{"formula": "rock-salt aluminum nitride", "case": "+2.4% shear deformation between [110] and [001]", "xc": "r²SCAN", "E_strained − E_unstrained [meV/atom]": 5.011, "τ_shear [GPa]": 8.149}
{"formula": "chalcopyrite cadmium silicon arsenide", "case": "+1.5% shear deformation between [110] and [001]", "xc": "GGA-PBEsol", "E_strained − E_unstrained [meV/atom]": 0.732, "τ_shear [GPa]": 0.661}
{"formula": "trigonal Zn2Cd4SeTe5", "sg": "P3m1", "case": "(0001)-plane biaxial strain: +3%, cell clamped out of plane", "xc": "r²SCAN", "E_strained − E_unstrained [meV/atom]": 16.89, "average of the two in-plane principal stresses (tension taken as positive) [GPa]": 2.648}
{"formula": "trigonal HgZnSSe", "sg": "P3m1", "case": "(0001)-plane biaxial strain: +3%, cell clamped out of plane", "xc": "AM05", "E_strained − E_unstrained [meV/atom]": 14.72, "average of the two in-plane principal stresses (tension taken as positive) [GPa]": 3.135}
{"formula": "Cd4SSe3", "sg": "Pm", "case": "+1.6% biaxial strain in the (001) plane", "xc": "Stillinger-Weber (force field)", "E_strained − E_unstrained [meV/atom]": 4.873, "average of the two in-plane principal stresses (tension taken as positive) [GPa]": 1.742}
{"formula": "rhombohedral VB2 (vanadium diboride)", "sg": "R-3m", "case": "uniaxially strained by +0.8% along [0001]", "xc": "SevenNet-0 (machine-learned potential)", "E_strained − E_unstrained [meV/atom]": 0.556, "tension-positive uniaxial stress [GPa]": 2.577}
{"formula": "tetragonal SrCaHf2N4", "sg": "P4mm", "case": "under biaxial strain of +0.8% in the (001) plane", "xc": "r²SCAN+D3(BJ)", "E_strained − E_unstrained [meV/atom]": 1.400, "average of the two in-plane principal stresses (tension taken as positive) [GPa]": 1.741}
{"formula": "chalcostibite copper antimony disulfide", "case": "under biaxial strain of -2.4% in the (001) plane", "xc": "GGA-PBEsol", "E_strained − E_unstrained [meV/atom]": 8.129, "average of the two in-plane principal stresses (tension taken as positive) [GPa]": -2.790}
{"formula": "orthorhombic ThTeF2", "sg": "Pmmn", "case": "uniaxially strained by -1.6% along [001]", "xc": "PET-OMat-S (machine-learned potential)", "E_strained − E_unstrained [meV/atom]": 1.055, "tension-positive uniaxial stress [GPa]": -1.091}
{"formula": "triclinic CaZrPbO5", "sg": "P-1", "case": "+2.4% strain along [100], no Poisson relaxation", "xc": "r²SCAN", "E_strained − E_unstrained [meV/atom]": 5.262, "tension-positive uniaxial stress [GPa]": 4.832}
{"formula": "Ba3Lu4O9", "sg": "R32", "case": "+1% biaxial strain in the (0001) plane", "xc": "GGA-PBEsol", "E_strained − E_unstrained [meV/atom]": 2.603, "average of the two in-plane principal stresses (tension taken as positive) [GPa]": 2.567}
{"formula": "rhombohedral LiH (lithium hydride)", "sg": "R3m", "case": "under biaxial strain of -3% in the (0001) plane", "xc": "DFT-LDA", "E_strained − E_unstrained [meV/atom]": 7.088, "average of the two in-plane principal stresses (tension taken as positive) [GPa]": -4.104}
{"formula": "rhombohedral BeZn3S4", "sg": "R3m", "case": "uniaxially strained by +1.6% along [1-100]", "xc": "r²SCAN", "E_strained − E_unstrained [meV/atom]": 1.500, "tension-positive uniaxial stress [GPa]": 1.644}
{"formula": "orthorhombic Ta3P5", "sg": "Cmcm", "case": "(010)-plane biaxial strain: +3%, cell clamped out of plane", "xc": "PET-MAD-S 1.6 (machine-learned potential)", "E_strained − E_unstrained [meV/atom]": 20.52, "average of the two in-plane principal stresses (tension taken as positive) [GPa]": 5.695}
{"formula": "rhombohedral CdZn4Se2Te3", "sg": "R3m", "case": "uniaxially strained by -2% along [1-100]", "xc": "GGA-PBEsol", "E_strained − E_unstrained [meV/atom]": 2.025, "tension-positive uniaxial stress [GPa]": -1.205}
{"formula": "InAl2N3", "sg": "P3m1", "case": "+1.5% biaxial strain in the (10-10) plane", "xc": "GGA-PBEsol", "E_strained − E_unstrained [meV/atom]": 5.643, "average of the two in-plane principal stresses (tension taken as positive) [GPa]": 4.938}
{"formula": "ScInN2", "sg": "P3m1", "case": "-4.5% uniaxial strain along [1-100], other dimensions held", "xc": "PET-OMat-S (machine-learned potential)", "E_strained − E_unstrained [meV/atom]": 21.08, "tension-positive uniaxial stress [GPa]": -9.928}
{"formula": "hexagonal BaPdO3", "sg": "P6_3mc", "case": "uniaxially strained by -1.2% along [11-20]", "xc": "GGA-PBEsol", "E_strained − E_unstrained [meV/atom]": 0.702, "tension-positive uniaxial stress [GPa]": -1.281}
{"formula": "rhombohedral In3Ga2P4Sb", "sg": "R3m", "case": "under biaxial strain of +1.6% in the (0001) plane", "xc": "HSE", "E_strained − E_unstrained [meV/atom]": 5.408, "average of the two in-plane principal stresses (tension taken as positive) [GPa]": 2.089}
{"formula": "hexagonal indium nitride", "case": "-2.4% strain along [11-20], no Poisson relaxation", "xc": "r²SCAN", "E_strained − E_unstrained [meV/atom]": 6.440, "tension-positive uniaxial stress [GPa]": -5.592}
{"formula": "half-Heusler ZrCoBi", "case": "uniaxially strained by -2% along [110]", "xc": "PET-MAD-S 1.6 (machine-learned potential)", "E_strained − E_unstrained [meV/atom]": 3.532, "tension-positive uniaxial stress [GPa]": -2.932}
{"formula": "Sn2SSeTe2", "sg": "P3m1", "case": "+2% biaxial strain in the (0001) plane, other dimensions held", "xc": "HSE06+D3(BJ)", "E_strained − E_unstrained [meV/atom]": 8.061, "average of the two in-plane principal stresses (tension taken as positive) [GPa]": 2.437}
{"formula": "InAl3P2As2", "sg": "P-4m2", "case": "-1% uniaxial strain along [110]", "xc": "PET-OMAD-S (machine-learned potential)", "E_strained − E_unstrained [meV/atom]": 0.434, "tension-positive uniaxial stress [GPa]": -0.612}
{"formula": "orthorhombic SrCu3O4", "sg": "Cmmm", "case": "-1.5% strain along [010], no Poisson relaxation", "xc": "GGA-PBEsol", "remark": "doubtful", "E_strained − E_unstrained [meV/atom]": 2.864, "tension-positive uniaxial stress [GPa]": -4.753}
{"formula": "tetragonal ordered GaP0.2As0.8", "sg": "I-4m2", "case": "under biaxial strain of +0.8% in the (001) plane", "xc": "TM", "remark": "doubtful: the cell may not be fully relaxed", "E_strained − E_unstrained [meV/atom]": 1.087, "average of the two in-plane principal stresses (tension taken as positive) [GPa]": 0.992}
{"formula": "trigonal SrMg2P2", "sg": "P-3m1", "case": "uniaxially strained by +2.4% along [0001]", "xc": "DFT-LDA", "E_strained − E_unstrained [meV/atom]": 3.741, "tension-positive uniaxial stress [GPa]": 2.237}
{"formula": "monoclinic RbBe2F5", "sg": "C2", "case": "+2.25% shear deformation between [001] and [010]", "xc": "r²SCAN", "E_strained − E_unstrained [meV/atom]": 0.389, "τ_shear [GPa]": 0.393}
{"formula": "In4GaSb5", "sg": "Imm2", "case": "-2.4% biaxial strain in the (001) plane", "xc": "r²SCAN", "E_strained − E_unstrained [meV/atom]": 8.463, "average of the two in-plane principal stresses (tension taken as positive) [GPa]": -1.728}
{"formula": "2H-WS2", "sg": "P63/mmc", "case": "-3% uniaxial strain along [1-100]", "xc": "rev-vdW-DF2", "E_strained − E_unstrained [meV/atom]": 12.55, "tension-positive uniaxial stress [GPa]": -7.451}
{"formula": "monoclinic ordered CdSe0.25Te0.75", "sg": "Pm", "case": "(001)-plane biaxial strain: -1.5%, cell clamped out of plane", "xc": "r²SCAN", "E_strained − E_unstrained [meV/atom]": 4.682, "average of the two in-plane principal stresses (tension taken as positive) [GPa]": -1.535}
{"formula": "rhombohedral ZnAlAsS", "sg": "R3m", "case": "under biaxial strain of -3.6% in the (0001) plane", "xc": "MACE-MPA-0 (machine-learned potential)", "E_strained − E_unstrained [meV/atom]": 26.47, "average of the two in-plane principal stresses (tension taken as positive) [GPa]": -5.601}
{"formula": "HfO2", "sg": "Pca21", "case": "-3% uniaxial strain along [010], other dimensions held", "xc": "PET-MAD-S 1.6 (machine-learned potential)", "E_strained − E_unstrained [meV/atom]": 13.35, "tension-positive uniaxial stress [GPa]": -12.79}